formula; case; functional; remark; nuclear quadrupole coupling constant C_Q of ²H [MHz]; electric field gradient asymmetry parameter
amorphous In-Ga-Zn oxide (In:Ga:Zn = 3:1:1); "H atom (neighbours In at 1.75 Å (which has 4 O), Ga at 1.83 Å (4 O); nearest O at 2.38 and 2.44 Å) at an O vacancy holding two H (charge 0; as two H on metals; the missing O was bonded to 1 In and 3 Zn; nearest metals Zn at 1.9 Å, Zn at 2.1 Å, In at 2.1 Å, Zn at 2.8 Å and Zn at 3.3 Å)"; LAK on r2SCAN geometries; "such values missed their lab check, which had only other elements; a learned potential made the glass"; 0.079; 0.16